Calculated properties

| crystal | space group | system | experiment | method | remark | result |
|---|---|---|---|---|---|---|
| In₂HfNbSi₂ | P3̄m1 | - | - | SevenNet-0 (machine-learned potential) | - | elastic constant C11 134.5 GPa; elastic constant C12 165.4 GPa; elastic constant C13 83.54 GPa; elastic constant C33 188.6 GPa; elastic constant C44 4.84 GPa |
| Mg4SnSiO8 | P3m1 | - | - | rigid-ion Morse (force field) | - | elastic constant C11 108.0 GPa; elastic constant C12 92.37 GPa; elastic constant C13 61.84 GPa; elastic constant C33 263.4 GPa; elastic constant C44 20.96 GPa |
| CaZnNI | R3m | - | - | PBE | doubtful: the cell is unstable against strain in DFT | elastic constant C11 109.8 GPa; elastic constant C12 57.35 GPa; elastic constant C13 18.09 GPa; elastic constant C33 76.66 GPa; elastic constant C44 -17.08 GPa |
| Ga₂SbF | R3̄m | - | - | PET-MAD-S 1.6 (machine-learned potential) | - | elastic constant C11 50.74 GPa; elastic constant C12 92.47 GPa; elastic constant C13 57.65 GPa; elastic constant C33 89.25 GPa; elastic constant C44 -19.27 GPa |
| ZnGa₂PbO₆ | P6̄m2 | - | - | SevenNet-l3i5 (machine-learned potential) | - | elastic constant C11 -126.7 GPa; elastic constant C12 547.4 GPa; elastic constant C13 110.3 GPa; elastic constant C33 160.6 GPa; elastic constant C44 29.63 GPa |
| Ca₂H₃NO₆ | P6̄2m | - | - | PBEsol | doubtful: the cell is unstable against strain in DFT | elastic constant C11 109.5 GPa; elastic constant C12 68.03 GPa; elastic constant C13 35.95 GPa; elastic constant C33 134.9 GPa; elastic constant C44 -987.7 GPa; shear modulus (Hill average) 27.77 GPa |
| Cu2AuSn | F-43m | - | - | PET-OMat-S (machine-learned potential) | - | elastic constant C11 79.16 GPa; elastic constant C12 108.5 GPa; elastic constant C44 10.34 GPa |
| KY₃S₃TeSe | P6̄ | - | - | SevenNet-0 (machine-learned potential) | - | elastic constant C11 34.53 GPa; elastic constant C12 42.24 GPa; elastic constant C13 14.41 GPa; elastic constant C33 44.55 GPa; elastic constant C44 3.78 GPa |
| Ni | Im3̄m | - | - | MACE-MPA-0 (machine-learned potential) | doubtful: the cell is unstable against strain in DFT | elastic constant C11 181.5 GPa; elastic constant C12 219.6 GPa; elastic constant C44 159.0 GPa |
| CoPtAgAl | F-43m | - | - | PET-OMat-S (machine-learned potential) | - | elastic constant C11 153.2 GPa; elastic constant C12 153.1 GPa; elastic constant C44 49.77 GPa |
| Al₆N₅As | P3m1 | - | - | PET-MAD-S 1.6 (machine-learned potential) | - | elastic constant C11 288.9 GPa; elastic constant C12 99.24 GPa; elastic constant C13 63.63 GPa; elastic constant C33 90.01 GPa; elastic constant C44 -174.4 GPa |
| Li₂MgC₂O₆ | R3̄ | - | - | MACE-MPA-0 (machine-learned potential) | - | elastic constant C11 158.2 GPa; elastic constant C12 23.23 GPa; elastic constant C13 -17.01 GPa; elastic constant C33 71.07 GPa; elastic constant C44 -3.46 GPa |
| In₂GaNAs₂ | P3m1 | - | - | PBE | doubtful: the cell is unstable against strain in DFT | elastic constant C11 40.95 GPa; elastic constant C12 90.06 GPa; elastic constant C13 38.31 GPa; elastic constant C33 130.9 GPa; elastic constant C44 23.27 GPa |
| TiO2 | Fm-3m | on the lattice of HfO2 | - | PET-MAD-S 1.6 (machine-learned potential) | - | elastic constant C11 420.6 GPa; elastic constant C12 -11.54 GPa; elastic constant C44 -2.25 GPa |
| Nb3Si | Pm-3m | - | - | PBEsol | doubtful: the cell is unstable against strain in DFT | elastic constant C11 119.8 GPa; elastic constant C12 226.0 GPa; elastic constant C44 79.05 GPa |
| Ag | Fm-3m | - | C11 = 120 GPa (fcc, single crystal, 298 K), Poisson's ratio = 0.37 (fcc, 298 K), longitudinal speed of sound = 3650 m/s, or 3.65 km/s (298 K) | PBEsol | doubtful | elastic constant C11 144.5 GPa; Poisson's ratio (Hill average) 0.369; longitudinal speed of sound in a polycrystal 3.929 km/s |